First-principles data

r²SCAN gives the recoil ejection of AlF(OH) from the surface of reconstructed amorphous Al2O3 with OH, plus 0.9 HF per nm² (kick along the outward normal to the group AlF(OH) as a whole, which has 2 Al-O bonds to the surface and whose Al lies 2.05 Å below the highest atom, 1.11 nm² cell at 0 K) (remark: a learned potential made the glass) a mean Al–O anchoring bond length, pre-kick of 1.80 Å, a r(Al–O) within the group, before the kick of 1.75 Å, a r(Al–F) within the group, before the kick of 1.66 Å, a r(O–H) within the group, before the kick of 0.97 Å, a Q_Bader(group) before recoil of 0.82 e and a Bader effective charge of the struck aluminum atom before momentum transfer of 2.48 e.